First-principles data

compound  space group  case  functional  result
FeSbO2F2  C2/c  -  r²SCAN+U and PBEsol+U  wavenumber of the highest-lying longitudinal polar phonon 689 cm⁻¹
zircon-type terbium arsenate  -  negative charge carriers (e⁻)  hybrid DFT (HSE06)  thermopower at 900 K for a doping level of 1e+18 cm⁻³ -534 uV/K; thermopower at 900 K for a doping level of 1e+19 cm⁻³ -338 uV/K; thermopower at 900 K for a doping level of 1e+20 cm⁻³ -157 uV/K
1T-zirconium ditelluride  P-3m1  holes  HSE06+SOC  thermopower at 300 K for a doping level of 1e+18 cm⁻³ -16 uV/K; thermopower at 300 K for a doping level of 1e+19 cm⁻³ -16 uV/K; thermopower at 300 K for a doping level of 1e+20 cm⁻³ -14 uV/K; thermopower at 300 K for a doping level of 1e+21 cm⁻³ 13 uV/K
MgNiP4O12  C2/c  -  r²SCAN+U and HSE06  vibrational frequency with the highest IR intensity 1001 cm⁻¹; intensity of the strongest IR band 2285 km/mol; sum of IR intensities 12486 km/mol; wavenumber of the highest-lying longitudinal polar phonon 1378 cm⁻¹